{"formula": "Mo(110)-(2×1)-O (θ = 1/2, 3-fold hollow sites)", "case": "surface Mo atom (bonded to O and 10 Mo, and to N of the adsorbate; 1.0 Å below the adsorbate-free surface's top heavy atom) beside intact adsorbed NH3, areal coverage of 0.89 per square nanometer", "xc": "r2SCAN ΔSCF on r2SCAN+rVV10 geometries", "Mo 3d5/2 core-level binding energy (CLBE, Fermi-level reference, aligned to one measured peak) [eV]": 228.13, "XPS chemical shift of Mo 3d5/2 from the substrate component [eV]": 0.24, "initial-state contribution to the substrate-referenced molybdenum 3d5/2 binding-energy shift [eV]": 0.39, "ΔBE_final(Mo 3d5/2) vs. substrate peak [eV]": -0.15}